DFT results

compound, symmetry, functional, volume [Å³ per atom]
tetragonal sodium nitride Na₂N, "P4/nmm, #129", rev-vdW-DF2, 24.3